A neutral interstitial N atom in Ba₂Ge₄Rh₅ in Fmmm, #69 (supercell of 33 atoms) was studied in revTPSS, where its density of states within about 0.4 eV of the Fermi level equals 0.395 states/eV per atom. VAl12 in Im-3 was studied in LAK, where its density of states within about 0.4 eV of the Fermi level equals 0.476 states/eV per atom. A neutral Sn antisite on the Pd site (site 1 of 4) in AuPd₉Sn₂ in P4/mmm, #123 (supercell of 24 atoms) was studied in DFT (PBEsol), where its density of states within about 0.4 eV of the Fermi level equals 0.571 states/eV per atom. Co on the Pd site in Fe₃Ni₃PdPt in P4mm, #99 (on 1 of 4 sublattice sites) was studied in HSE06 hybrid DFT, where its density of states within about 0.4 eV of the Fermi level equals 0.360 states/eV per atom, its spin polarisation near the Fermi level equals -52.02 %, its net spin moment of the cell equals 51.74 μB and its largest spin moment on one atom equals 3.442 μB. Within HSE06 hybrid DFT, NbPd5 in C2/m is found to have a density of states within about 0.4 eV of the Fermi level of 0.571 states/eV per atom. Within DFT (PBEsol), a neutral Al interstitial in AgAl5 in P3m1 (48-atom cell) is found to have a density of states within about 0.4 eV of the Fermi level of 0.381 states/eV per atom. Cu on the Fe site (site 2 of 3) in Co₅Fe₃Pd₂ in P3m1, #156 (doped with 16.7% copper) was studied in HSE06 hybrid DFT, where its density of states within about 0.4 eV of the Fermi level equals 0.373 states/eV per atom, its spin polarisation near the Fermi level equals -39.15 %, its net spin moment of the cell equals 36.47 μB and its largest spin moment on one atom equals 3.292 μB. Within rVV10, Ag on the Se site (site 2 of 3) in hafnium triselenide in P2₁/m, #11 (on 1 of 24 sublattice sites) is found to have a density of states within about 0.4 eV of the Fermi level of 0.139 states/eV per atom. Within DFT-LDA, MoS₈TaV₂ in Imm2, #44 (remark: doubtful: the average over energy may be far from the value at the Fermi level itself, and can even change the other way) is found to have a density of states within about 0.4 eV of the Fermi level of 0.555 states/eV per atom. Within HSE06 hybrid DFT, a neutral F vacancy in vanadium(III) fluoride in Pm3̄m, #221 (supercell of 32 atoms) is found to have a density of states within about 0.4 eV of the Fermi level of 0.140 states/eV per atom, a spin polarisation near the Fermi level of 99.96 %, a net spin moment of the cell of 17 μB and a largest spin moment on one atom of 1.824 μB. A neutral Co antisite on the Pt site in Co₄Fe₃Pt in I4/mmm, #139 (supercell of 32 atoms) was studied in HSE06 hybrid DFT, where its density of states within about 0.4 eV of the Fermi level equals 0.314 states/eV per atom, its spin polarisation near the Fermi level equals -29.79 %, its net spin moment of the cell equals 70.51 μB and its largest spin moment on one atom equals 3.413 μB. A neutral Ni vacancy (next to 2 Ag, 7 Co and 3 Ni) in AgCo₄Ni₃ in P2/m, #10 (supercell of 32 atoms) was studied in r2SCAN meta-GGA, where its density of states within about 0.4 eV of the Fermi level equals 0.899 states/eV per atom, its spin polarisation near the Fermi level equals -69.41 %, its net spin moment of the cell equals 38.21 μB and its largest spin moment on one atom equals 2.085 μB. Pt on the Ir site in Ir₂MgMo in P4/mmm, #123 (on 1 of 16 sublattice sites) was studied in mBEEF, where its density of states within about 0.4 eV of the Fermi level equals 0.527 states/eV per atom. Within r2SCAN meta-GGA, CuPtW in P4/nmm, #129 is found to have a density of states within about 0.4 eV of the Fermi level of 0.384 states/eV per atom. Within DFT (PBEsol), Co on the Au site in AuPt₃ in Pm3̄m, #221 (on 1 of 8 sublattice sites) is found to have a density of states within about 0.4 eV of the Fermi level of 1.101 states/eV per atom, a spin polarisation near the Fermi level of -11.77 %, a net spin moment of the cell of 3.371 μB and a largest spin moment on one atom of 2.113 μB. Within r2SCAN+SOC, Ti on the Pd site in palladium diselenide in Pa3̄, #205 (on 1 of 8 sublattice sites) is found to have a density of states within about 0.4 eV of the Fermi level of 0.620 states/eV per atom.